Simulation summary

Calculations on cubic Mg₂MoO₄ in Fd3̄m (temperature: 300) with DFT (r2SCAN) yield a four-phonon contribution to the total scattering rate of heat-carrying phonons at room temperature (BTE, r2SCAN) of 5.2 %, a phonon mean free path at 50% cumulative lattice thermal conductivity at room temperature (BTE, r2SCAN) of 51.3 nm and a relative increase in r²SCAN κ_lat at room temperature on removing phonon-isotope scattering of 2.9 %. With DFT (r2SCAN), we obtain for monoclinic Sr₂La₂Ge₂O₉ in P2₁/c (temperature: 300) a four-phonon contribution to the total scattering rate of heat-carrying phonons at room temperature (BTE, r2SCAN) of 13.0 % and a phonon mean free path at 50% cumulative lattice thermal conductivity at room temperature (BTE, r2SCAN) of 32.4 nm. With DFT (r2SCAN), we obtain for ZnWN2 in P63mc (temperature: 300) a four-phonon contribution to the total scattering rate of heat-carrying phonons at room temperature (BTE, r2SCAN) of 9.5 % and a phonon mean free path at 50% cumulative lattice thermal conductivity at room temperature (BTE, r2SCAN) of 45.0 nm. Calculations on monoclinic lanthanum(III) tungstate (La₂W₃O₁₂) in C2/c (temperature: 300) with DFT (r2SCAN) yield a four-phonon contribution to the total scattering rate of heat-carrying phonons at room temperature (BTE, r2SCAN) of 10.0 % and a phonon mean free path at 50% cumulative lattice thermal conductivity at room temperature (BTE, r2SCAN) of 16.9 nm. With r²SCAN+rVV10, we obtain for trigonal NiPtSe₂Br₂ in P3̄m1 (temperature: 300) a four-phonon contribution to the total scattering rate of heat-carrying phonons at room temperature (BTE, r2SCAN) of 8.1 % and a phonon mean free path at 50% cumulative lattice thermal conductivity at room temperature (BTE, r2SCAN) of 65.7 nm. Calculations on GeSiB38As38 in P3 (temperature: 300) with DFT (r2SCAN) yield a four-phonon contribution to the total scattering rate of heat-carrying phonons at room temperature (BTE, r2SCAN) of 15.1 % and a phonon mean free path at 50% cumulative lattice thermal conductivity at room temperature (BTE, r2SCAN) of 535.0 nm. With DFT (r2SCAN), we obtain for hexagonal CeTa₃S₆ in P6₃22 (temperature: 300) a four-phonon contribution to the total scattering rate of heat-carrying phonons at room temperature (BTE, r2SCAN) of 6.0 % and a phonon mean free path at 50% cumulative lattice thermal conductivity at room temperature (BTE, r2SCAN) of 76.5 nm. With DFT (r2SCAN), we obtain for cubic Li₃La₃Te₂O₁₂ in Ia3̄d (temperature: 300) a four-phonon contribution to the total scattering rate of heat-carrying phonons at room temperature (BTE, r2SCAN) of 2.8 % and a phonon mean free path at 50% cumulative lattice thermal conductivity at room temperature (BTE, r2SCAN) of 105.9 nm. With DFT (r2SCAN), we obtain for monoclinic CuB₆Se₂ in C2/c (temperature: 300) a four-phonon contribution to the total scattering rate of heat-carrying phonons at room temperature (BTE, r2SCAN) of 6.8 % and a phonon mean free path at 50% cumulative lattice thermal conductivity at room temperature (BTE, r2SCAN) of 8.3 nm. Calculations on triclinic Mg₅Al₆O₁₄ in P1̄ (temperature: 300) with DFT (r2SCAN) yield a four-phonon contribution to the total scattering rate of heat-carrying phonons at room temperature (BTE, r2SCAN) of 3.0 % and a phonon mean free path at 50% cumulative lattice thermal conductivity at room temperature (BTE, r2SCAN) of 68.6 nm. Calculations on cubic manganous fluoride (MnF₂) in Pa3̄ (temperature: 300) with DFT (r2SCAN) yield a four-phonon contribution to the total scattering rate of heat-carrying phonons at room temperature (BTE, r2SCAN) of 11.0 % and a phonon mean free path at 50% cumulative lattice thermal conductivity at room temperature (BTE, r2SCAN) of 4.9 nm. Calculations on Lu5Y5Ni4Pt4Au2Sn2Bi4Sb4 in I-4 (temperature: 300) with DFT (r2SCAN) yield a four-phonon contribution to the total scattering rate of heat-carrying phonons at room temperature (BTE, r2SCAN) of 3.0 % and a phonon mean free path at 50% cumulative lattice thermal conductivity at room temperature (BTE, r2SCAN) of 80.6 nm. With r²SCAN+rVV10, we obtain for Ag2Ti2O2(AsO4)(PO4) in Pna21 (temperature: 300) a four-phonon contribution to the total scattering rate of heat-carrying phonons at room temperature (BTE, r2SCAN) of 14.7 % and a phonon mean free path at 50% cumulative lattice thermal conductivity at room temperature (BTE, r2SCAN) of 1.0 nm. With DFT (r2SCAN), we obtain for orthorhombic MnGe₂O₆ in Pnnm (temperature: 300, grain: 20) a four-phonon contribution to the total scattering rate of heat-carrying phonons at room temperature (BTE, r2SCAN) of 2.9 % and a phonon mean free path at 50% cumulative lattice thermal conductivity at room temperature (BTE, r2SCAN) of 80.9 nm. With DFT (r2SCAN), we obtain for monoclinic Ba₄CaCo₂N₄ in P2₁/c (temperature: 300) a four-phonon contribution to the total scattering rate of heat-carrying phonons at room temperature (BTE, r2SCAN) of 9.4 % and a phonon mean free path at 50% cumulative lattice thermal conductivity at room temperature (BTE, r2SCAN) of 40.3 nm. With DFT (r2SCAN), we obtain for monoclinic Sr₃Mg₃Mn₂Pt₄O₁₈ in C2/m (temperature: 300) a four-phonon contribution to the total scattering rate of heat-carrying phonons at room temperature (BTE, r2SCAN) of 5.3 % and a phonon mean free path at 50% cumulative lattice thermal conductivity at room temperature (BTE, r2SCAN) of 34.0 nm. Calculations on monoclinic Ca₃Ta₂Nb₂O₈F₂ in P2₁/m (temperature: 300) with DFT (r2SCAN) yield a four-phonon contribution to the total scattering rate of heat-carrying phonons at room temperature (BTE, r2SCAN) of 5.8 % and a phonon mean free path at 50% cumulative lattice thermal conductivity at room temperature (BTE, r2SCAN) of 42.0 nm. Calculations on tetragonal BeGeB₂₂As₂₄ in P4̄2m (temperature: 300) with r²SCAN+rVV10 yield a four-phonon contribution to the total scattering rate of heat-carrying phonons at room temperature (BTE, r2SCAN) of 14.0 % and a phonon mean free path at 50% cumulative lattice thermal conductivity at room temperature (BTE, r2SCAN) of 391.5 nm. With r²SCAN+rVV10, we obtain for triclinic CuCdGe₃As₅ in P1 (temperature: 300) a four-phonon contribution to the total scattering rate of heat-carrying phonons at room temperature (BTE, r2SCAN) of 8.3 % and a phonon mean free path at 50% cumulative lattice thermal conductivity at room temperature (BTE, r2SCAN) of 182.6 nm. Calculations on orthorhombic Ge₁₃Se₃ in Pmma (temperature: 300) with DFT (r2SCAN) yield a four-phonon contribution to the total scattering rate of heat-carrying phonons at room temperature (BTE, r2SCAN) of 15.8 % and a phonon mean free path at 50% cumulative lattice thermal conductivity at room temperature (BTE, r2SCAN) of 25.3 nm. With DFT (r2SCAN), we obtain for Na2In2Mo9Se11 in C2/c (temperature: 300) a four-phonon contribution to the total scattering rate of heat-carrying phonons at room temperature (BTE, r2SCAN) of 18.3 % and a phonon mean free path at 50% cumulative lattice thermal conductivity at room temperature (BTE, r2SCAN) of 17.1 nm. With DFT (r2SCAN), we obtain for orthorhombic MnAlAsSe in Pmm2 (temperature: 300) a four-phonon contribution to the total scattering rate of heat-carrying phonons at room temperature (BTE, r2SCAN) of 20.5 % and a phonon mean free path at 50% cumulative lattice thermal conductivity at room temperature (BTE, r2SCAN) of 75.7 nm. With DFT (r2SCAN), we obtain for tetragonal Sr₂AgSc₂Ge₂VO₁₂ in I4₁/acd (temperature: 300) a four-phonon contribution to the total scattering rate of heat-carrying phonons at room temperature (BTE, r2SCAN) of 15.3 % and a phonon mean free path at 50% cumulative lattice thermal conductivity at room temperature (BTE, r2SCAN) of 4.4 nm. With DFT (r2SCAN), we obtain for hexagonal BiTa₃S₆ in P6₃22 (temperature: 300) a four-phonon contribution to the total scattering rate of heat-carrying phonons at room temperature (BTE, r2SCAN) of 7.2 % and a phonon mean free path at 50% cumulative lattice thermal conductivity at room temperature (BTE, r2SCAN) of 55.4 nm.